Computed values

We ran r²SCAN on K$_2$Cu$_2$PaS$_4$ (space group C2/m) and found that its atomic volume is 22.3 Å³/atom.
We ran r²SCAN+rVV10 on nickel(II) telluride (space group R-3m) and found that its maximum ρλ over the transport axes is 15.0 ×10⁻¹⁶ Ω m².
We ran HSE06 on Mo$_3$SeCl$_7$ (space group P3m1) and found that its calculated E$_g$^dir is 2.40 eV.
When TlAg2VS4 (space group I-42m) is calculated with r²SCAN shifted to the HSE06 gap, the ordinary refractive index at 589 nm is 3.13 and the n$_c$(589 nm) is 2.01.
We ran r²SCAN+rVV10 on Fr2Mg2Te3 (space group C2/m) and found that its atomic volume is 41.0 Å³/atom.
When Ca$_2$La$_2$Zn$_3$ (space group R-3m) is calculated with r²SCAN, the R at λ = 450 nm is 52 %, the R at λ = 550 nm is 61 %, the R at λ = 633 nm is 62 % and the R at λ = 650 nm is 60 %.
When tetragonal Nd$_2$MoO$_6$ (space group I4$_1$/acd) is calculated with r²SCAN, the electric field gradient (EFG) V$_{zz}$ at molybdenum nuclei is -11.1 ×10²¹ V/m², the asymmetry parameter η of the Mo EFG tensor is 0.00, the size of the Mo NMR quadrupolar coupling C$_Q$ is 5.90 MHz and the position of the highest-frequency peak in the molybdenum NQR spectrum is 1.77 MHz.
We ran r²SCAN+rVV10 on MnAl$_2$Te$_4$ (space group I-4) and found that its m$_n$* parallel to the (001) plane is 1.4 mₑ and its electron effective mass along c is 1.8 mₑ.
When CaY$_5$S$_6$ (space group C2/m) is calculated with r²SCAN, the elastic tensor component C$_{46}$ is 31.4 GPa.
When In$_2$Ga$_3$Sn$_2$ (space group P-1) is calculated with r²SCAN, the imaginary part of the dielectric constant due to interband transitions at 3 eV is 11 and the imaginary part of the dielectric constant due to interband transitions at 5 eV is 2.9.
We ran r²SCAN on Mg$_7$Ga$_4$ (space group P-6m2) and found that its density of electronic states at ε$_F$ is 0.28 per eV per atom.
When Co$_2$CrSi Heusler alloy is calculated with r²SCAN, the real permittivity ε′ at 633 nm is 17 and the dielectric loss factor ε″ at 633 nm wavelength is 14.